Simulation summary

Task: estimate the PBE result for NiSnNb2O8 [C2/m] (-1% biaxial strain in the (001) plane).
Answer: unit-cell edge length a 8.812 Å, lattice parameter b 5.862 Å, lattice constant c 6.436 Å, calculated density 4.908 g/cm^3, mean nearest-neighbour distance 1.878 Å and minimum distance from O to its nearest neighbors 1.778 Å